Simulation summary

* InAu₄Ca₂Ge₃ (space group P4̄m2, tetragonal): r²SCAN bandwidth of hyperbolic dispersion 0.00 eV, interband ε2 averaged over 800–2500 nm 27
* Mg₃Eu₄H₁₄ (space group P6̄2m, hexagonal): r²SCAN distance between the nearest magnesium and hydrogen atoms 1.87 angstrom, distance between the nearest europium and hydrogen atoms 2.37 angstrom
* Mo₂WTe₄Se₂ (space group P3m1, trigonal): r²SCAN+rVV10 theoretical density 7.82 g/cm3
* U3ZrC4 (space group P2/c): r²SCAN distance between the nearest zirconium and carbon atoms 2.42 angstrom, distance between the nearest uranium and carbon atoms 2.45 angstrom
* ThEr₃Na₃Te₈ (space group R3̄m, rhombohedral): HSE (remark: 4f levels left out) calculated bandgap 1.77 eV
* Sc2RhPt3Si4 (space group P-4m2): r²SCAN mean Sc Bader volume 11.3 Å^3, mean Rh Bader volume 18.1 Å^3, mean Pt Bader volume 24.9 Å^3, mean Si Bader volume 11.1 Å^3
* V₂P₄S₁₃ (space group P1̄, triclinic): r²SCAN+rVV10 in-plane electron mass 36 m₀, m*_DOS (electrons) 13 m₀, CB effective density of states at room temperature 1.2e+21 cm^-3, ΔE to next CB (same spin) 0.00 eV, energy of the opposite-spin conduction band minimum above the CBM 0.00 eV, effective mass of a hole (m*h) 8.5 m₀
* Ti2FePdSb2 (space group I-42d): r²SCAN per-atom electron population of the occupied Ti(3d) states 2.9, centroid of the occupied Ti 3d PDOS (E_VBM = 0) -1.93 eV, per-atom electron population of the occupied Fe(3d) states 7.1, centroid of the occupied Fe 3d PDOS (E_VBM = 0) -1.74 eV, per-atom electron population of the occupied Pd(4d) states 9.2, centroid of the occupied Pd 4d PDOS (E_VBM = 0) -4.51 eV
* Au₅Sc (space group Cmmm, orthorhombic): r²SCAN Au–Au nearest-neighbor distance 2.86 angstrom, distance between the nearest scandium and gold atoms 2.88 angstrom
* Rh₄WMg₃ (space group P4/mmm, tetragonal): r²SCAN per-atom electron population of the occupied W(5d) states 4.8, DOS-weighted average of E − EF over occupied W 5d states -3.21 eV, per-atom electron population of the occupied Rh(4d) states 8.7, DOS-weighted average of E − EF over occupied Rh 4d states -2.46 eV
* TcHgRb₂Cl₆ (space group C2/m, monoclinic): r²SCAN+rVV10 Rb-site Vzz 1.85 ×10²¹ V/m², electric field gradient asymmetry η at the rubidium nucleus 0.09, magnitude of e²qQ/h at the Rb site 5.98 MHz, highest Rb NQR frequency 2.99 MHz, Tc-site Vzz -0.46 ×10²¹ V/m², electric field gradient asymmetry η at the technetium nucleus 0.93
* Cs₂BiC₂O₆ (space group C2/m, monoclinic): r²SCAN distance between the nearest carbon and oxygen atoms 1.27 angstrom, distance between the nearest bismuth and oxygen atoms 2.43 angstrom, distance between the nearest cesium and oxygen atoms 3.00 angstrom